amorphous In-Ga-Zn oxide (In:Ga:Zn = 4:1:1), Ga atom (neighbours O at 1.83, 1.84 and 1.91 Å; H at 1.57 Å; nearest metal Ga at 2.98 Å; 1.57 Å from the defect) at an O vacancy with one H 3.5 Å away (charge -1; as H on metal; the missing O was bonded to 2 In and 1 Ga; the metals nearest to the vacant site are In at 1.7 Å, In at 1.8 Å, In at 2.1 Å, In at 3.0 Å and In at 3.6 Å); HSE06 on r2SCAN geometries (remark: such values missed their lab check; a learned potential made the glass; it may ionize in a larger cell; metals trap two of the electrons, and in HSE06 such forms are almost never as stable as charge +1); ⁷¹Ga quadrupole coupling constant (C_Q): 19.2 MHz; asymmetry parameter η of the electric field gradient tensor: 0.79
non-crystalline In-Ga oxide of metal composition In:Ga = 2:1, Ga atom (neighbours O at 1.87, 1.90, 1.93 and 2.06 Å; H at 1.75 Å; nearest metal In at 3.17 Å; 1.75 Å from the defect) at an O vacancy holding two H (charge +2; as one H on metal and a hydroxyl; the missing O was bonded to 1 In and 2 Ga; nearest metals Ga at 1.8 Å, Ga at 2.0 Å, In at 2.6 Å, In at 3.3 Å and In at 3.3 Å); HSE06 on r2SCAN geometries (remark: such values missed their lab check; a learned potential made the glass; includes a lasting rearrangement of the glass); ⁷¹Ga quadrupole coupling constant (C_Q): 24.7 MHz; asymmetry parameter η of the electric field gradient tensor: 0.63